Crystal	Space group	System	Theory	Remark	Result	measured
α-HgS	-	As replacing Hg (As_Hg), As doping level: 8.33%	LAK	-	computed width of the largest electronic gap close to E_F 1.326 eV; computed E_LUMO − E_HOMO 0.000 eV	undoped HgS (P3121): band gap 2.1 eV (red form)
Cs4ZnAs2	R-3m	neutral Zn monovacancy (V_Zn), vs. pure elements, 28 atoms/cell	r2SCAN	-	formation energy E_f 1.7 eV	-
Ti2TaSi6	C222	-	HSE06	-	N(E) within ~0.4 eV of E_F 0.241 states/eV per atom	-
CoTi2Ge2	P4/mbm	-	PBEsol	without LO-TO splitting	top zone-centre optical mode 335 cm^-1	-
Pt2Si3	P63/mmc	(10-10) surface plane, 13.5 Å slab	LDA	-	vacuum work function 5.2 eV	-
RbCrS2O8	P-3	-	PBEsol+SOC	-	maximum local spin moment 2.775 μ_B; magnitude of the largest atomic orbital magnetic moment 0.040 μ_B	-
Pb3Sn2S3Se2	I4mm	(110) surface plane, 5.9 Å slab	HSE06	-	IP 4.7 eV	-
Hf3Al2	P42/mnm	(100) surface plane, 15.0 Å slab	PBEsol	-	vacuum work function 3.8 eV	-
Ti2WNi	Fm-3m	neutral Ti-on-Ni antisite defect (Ti_Ni), supercell of 32 atoms	r2SCAN	-	average nearest-neighbor outward relaxation at the defect site 0.064 Å; maximum host-atom displacement 0.064 Å	-
Ge2Si3C3	Amm2	neutral C monovacancy (V_C) (site 1 of 2), supercell of 32 atoms	GFN1-xTB (tight binding)	-	N(E) within ~0.4 eV of E_F 0.087 states/eV per atom	-
Cd4SSeTe2	Amm2	-	r2SCAN	doubtful: it includes the strain energy of another functional's geometry	formation enthalpy -0.6 eV/atom	-
In4AlN3P2	R3m	-	r2SCAN	-	computed energy gap 0.0 eV	-
CsTl2NbTe4	I-42m	-	PET-OMat-S (machine-learned potential)	-	volume 42 Å^3/atom	-
Cs2UBr6	Fm-3m	(111) surface plane, 19.1 Å slab	rVV10+U	doubtful: it includes the strain energy of another functional's geometry	surface energy σ -0.5 J m⁻²	-
In3BiTe	P21/m	(010) surface, 9.4 Å film	PBEsol	-	surface energy σ 0.3 J m⁻²	-
Ca3Mg4Y2	P-3m1	(10-10) surface plane, 9.5 Å slab	PET-OMAD-S (machine-learned potential)	-	surface energy σ 0.7 J m⁻²	-
MgScNiCu	F-43m	Zr replacing Sc (Zr_Sc), on 1 of 8 sublattice sites	r2SCAN+rVV10	-	substitutional energy 0.0 eV	-
ordered Ga0.2Al0.8N	I4/m	-	B3LYP	-	computed width of the largest electronic gap close to E_F 5.132 eV; computed E_LUMO − E_HOMO 5.132 eV	-
LiCaUF8	I-4	neutral F monovacancy (V_F) (3-fold site), supercell of 33 atoms	r2SCANh	-	computed width of the largest electronic gap close to E_F 2.365 eV; computed E_LUMO − E_HOMO 0.113 eV; net spin magnetic moment per cell 4 μ_B; maximum local spin moment 1.253 μ_B	-
Cs2TaBr2I4	C2/m	(110) surface, 12.9 Å film	HSE06	-	N(E) within ~0.2 eV of E_F 0.410 states/eV per atom	-
MgLa4Ru	F-43m	-	PBEsol	-	formation enthalpy -0.2 eV/atom	-
MnCo5Al4	P4/mmm	neutral Al monovacancy (V_Al) (site 1 of 2), supercell of 40 atoms	r2SCAN+rVV10	-	N(E) within ~0.4 eV of E_F 0.433 states/eV per atom; degree of spin polarisation around E_F 3.07 %; net spin magnetic moment per cell 21.57 μ_B; maximum local spin moment 3.411 μ_B	-
RbMgCrBr6	-	thin film exposing the (11-20) face, approximately 10 Å thick, with Cl on the outermost Br sites	HSE06	-	electron affinity χ 4.9 eV	-
Gd2CoAl4Ge2	I4/mmm	(001) surface, 9.7 Å film	HSE12s	-	N(E) within ~0.2 eV of E_F 0.346 states/eV per atom; maximum local spin moment 7.189 μ_B	-
Ti2S3	R-3	Ru substituting for Ti (site 2 of 3), 1 in 12	PBEsol	-	N(E) within ~0.4 eV of E_F 0.596 states/eV per atom	-
NiAuSn4	P4/mmm	-	r2SCAN	-	unit-cell edge length a 4.532 Å; unit-cell parameter c 6.635 Å; ρ_calc 8.899 g cm⁻³; average nearest-neighbor distance 2.763 Å; minimum nearest-neighbour distance 2.740 Å	-
Ag6SiSO8	I41/amd	Nb replacing Ag (Nb_Ag) (5-fold site), on 1 of 12 sublattice sites	HSE06	doubtful: the moment doesn't fit the electron count, so bands are partly filled on this k-mesh	computed width of the largest electronic gap close to E_F 0.240 eV; computed E_LUMO − E_HOMO 0.000 eV; net spin magnetic moment per cell 0.750 μ_B; maximum local spin moment 0.424 μ_B	-
K2LiBO3	C2	neutral K monovacancy (V_K) (14-fold site), supercell of 28 atoms	r2SCAN	-	average nearest-neighbor outward relaxation at the defect site 0.018 Å; maximum host-atom displacement 0.164 Å	-
CdSnZn2Te4	C2/m	(100) surface plane, 6.8 Å slab	PBEsol	-	vacuum work function 4.7 eV	-
Rb2Te5	C2/m	(110) surface plane, 20.2 Å slab	sX-LDA	-	computed direct band gap 1.150 eV	-
Sn2Ge3Te5	R3m	-	r2SCAN+rVV10	-	unit-cell edge length a 4.283 Å; unit-cell parameter c 54.90 Å	-
Ti3ZnO	Cmcm	neutral Ti monovacancy (V_Ti) (site 2 of 2), supercell of 30 atoms	HSE06	-	N(E) within ~0.4 eV of E_F 0.458 states/eV per atom	-